{"formula": "Ni(acac)2/purge/Al(CH3)3/purge/H2/purge sequence for thermal ALD of NiAl on Al/Ni-terminated NiAl(110)", "case": "doses: 10 Pa for 2 s then 100 Pa for 10 s then 100 Pa for 10 s, with 5 s purges, acac: acetylacetonate", "xc": "a mean-field microkinetic model on optB88-vdW//rev-vdW-DF2 (worse than guessing on published processes)", "remark": "this model missed its lab check; the model has no sink for the precursor's carbon, so any that stays limits growth; saturation is unsure, as dense layers rebuild the surface; self-limited growth, with solid Al2O3 favoured", "net Al gain per ALD cycle at a substrate temperature of 300 °C [atoms/nm²]": 0.49, "net Ni gain per ALD cycle at a substrate temperature of 300 °C [atoms/nm²]": 0.44}
{"formula": "thermal ALD of CuAl2 on Al-terminated θ-CuAl2(001) from Cu(dmap)2, then Al(CH3)3, then H2", "case": "doses: 10 Pa for 2 s then 100 Pa for 10 s then 100 Pa for 10 s, with 5 s purges, dmap: 1-dimethylamino-2-propoxide", "xc": "a mean-field microkinetic model on rev-vdW-DF2 (worse than guessing on published processes)", "remark": "this model missed its lab check; the precursor already loosens a ligand as it lands; the model has no sink for the precursor's carbon, so any that stays limits growth; saturation is unsure, as dense layers rebuild the surface; self-limited growth, off the film's composition, with solid Al2O3 favoured", "net Al gain per ALD cycle at a substrate temperature of 300 °C [atoms/nm²]": 0.31, "net Cu gain per ALD cycle at a substrate temperature of 300 °C [atoms/nm²]": 0.71}
{"formula": "thermal ALD of Al3Ta on its own Al-terminated (110) face with Ta(N(CH3)2)5 in the first half-cycle and Al(CH3)3 in the second", "case": "doses: 10 Pa for 2 s then 100 Pa for 10 s, with 5 s purges", "xc": "a mean-field microkinetic model on r²SCAN+rVV10//rev-vdW-DF2 (worse than guessing on published processes)", "remark": "this model missed its lab check; the model has no sink for the precursor's carbon, so any that stays limits growth; saturation is unsure, as dense layers rebuild the surface; no growth of Al3Ta, with solid AlN favoured; that may be false, as this functional puts deposition too far uphill", "net Al gain per ALD cycle at a substrate temperature of 100 °C [atoms/nm²]": 0.00, "net Ta gain per ALD cycle at a substrate temperature of 100 °C [atoms/nm²]": 0.00}
{"formula": "thermal ALD of Al3Ti on Al-terminated Al3Ti(110) from Ti(CH3CH(CH3)O)4, then AlH3(N(CH3)3)", "case": "doses: 10 Pa for 2 s then 100 Pa for 10 s, with 5 s purges", "xc": "a mean-field microkinetic model on RPBE//rev-vdW-DF2 (worse than guessing on published processes)", "remark": "this model missed its lab check; the model has no sink for the precursor's carbon, so any that stays limits growth; saturation is unsure, as dense layers rebuild the surface; the cycles deposit an excess of the co-reactant's metal; the co-reactant alone keeps depositing its own metal", "net Al gain per ALD cycle at a substrate temperature of 400 °C [atoms/nm²]": 720000, "net Ti gain per ALD cycle at a substrate temperature of 400 °C [atoms/nm²]": 0.00}
{"formula": "thermal ALD of CoAl on Al/Co-terminated CoAl(110) from Co(iPr-dad)2, then Al(C2H5)3", "case": "doses: 10 Pa for 2 s then 100 Pa for 10 s, with 5 s purges, iPr-dad: 1,4-diisopropyl-1,4-diazabutadiene", "xc": "a mean-field microkinetic model on r²SCAN+rVV10//rev-vdW-DF2 (worse than guessing on published processes)", "remark": "this model missed its lab check; the model has no sink for the precursor's carbon, so any that stays limits growth; the slab's lower magnetic state isn't used; the cycles deposit an excess of the co-reactant's metal, with solid Al4C3 favoured; the co-reactant alone keeps depositing its own metal", "net Al gain per ALD cycle at a substrate temperature of 300 °C [atoms/nm²]": 4.9, "net Co gain per ALD cycle at a substrate temperature of 300 °C [atoms/nm²]": 0.00}
{"formula": "thermal ALD of Al3Sc on Al/Sc-terminated Al3Sc(111) from ScCp3, then Al(N(CH3)2)3, then H2", "case": "doses: 10 Pa for 2 s then 100 Pa for 10 s then 100 Pa for 10 s, with 5 s purges", "xc": "a mean-field microkinetic model on RPBE//rev-vdW-DF2 (worse than guessing on published processes)", "remark": "this model missed its lab check; the precursor already loosens a ligand as it lands; the model has no sink for the precursor's carbon, so any that stays limits growth; saturation is unsure, as dense layers rebuild the surface; no growth of Al3Sc, with solid C favoured; that may be false, as this functional puts deposition too far uphill", "net Al gain per ALD cycle at a substrate temperature of 200 °C [atoms/nm²]": 0.00, "net Sc gain per ALD cycle at a substrate temperature of 200 °C [atoms/nm²]": 0.00}
{"formula": "thermal ALD of TiAl on Al-terminated γ-TiAl(110) from TiCl4, then Al(CH3CH(CH2)CH3)3", "case": "doses: 10 Pa for 2 s then 100 Pa for 10 s, with 5 s purges", "xc": "a mean-field microkinetic model on optB88-vdW//rev-vdW-DF2 (worse than guessing on published processes)", "remark": "this model missed its lab check; saturation is unsure, as dense layers rebuild the surface; growth, off the film's composition, with solid TiH2 favoured; the co-reactant alone keeps depositing its own metal", "net Al gain per ALD cycle at a substrate temperature of 200 °C [atoms/nm²]": 16, "net Ti gain per ALD cycle at a substrate temperature of 200 °C [atoms/nm²]": 5.2}
{"formula": "ABC-type thermal ALD of RhAl (A = Rh(acac)(CO)2, B = AlCl3, C = H2) on RhAl(110) with Al/Rh termination", "case": "doses: 10 Pa for 2 s then 100 Pa for 10 s then 100 Pa for 10 s, with 5 s purges, acac: acetylacetonate", "xc": "a mean-field microkinetic model on RPBE//rev-vdW-DF2 (worse than guessing on published processes)", "remark": "this model missed its lab check; the model has no sink for the precursor's carbon, so any that stays limits growth; saturation is unsure, as dense layers rebuild the surface; no growth of RhAl, with solid Al2O3 favoured; that may be false, as this functional puts deposition too far uphill; not yet steady", "net Al gain per ALD cycle at a substrate temperature of 100 °C [atoms/nm²]": 0.00, "net Rh gain per ALD cycle at a substrate temperature of 100 °C [atoms/nm²]": 0.011}